| formula | symmetry | method | remark | enthalpy of formation [eV per atom] |
|---|---|---|---|---|
| SnCuNi | P3m1 | r²SCAN | - | 0.33 |
| AuCs2SbCl6 | Fm-3m | PBEsol+D3 | doubtful: it includes the strain energy of another functional's geometry | -1.34 |
| Al2InScN4 | P4mm | PBEsol | - | -1.05 |
| ZnPb2STe2 | P-3m1 | PET-OMAD-S (machine-learned potential) | - | -0.35 |